Calculated properties

L10 ZrHg in P4/mmm / DFT-LDA / crystallographic density D_x 12.17 g/cc / DOS at the Fermi level 0.93 per eV per atom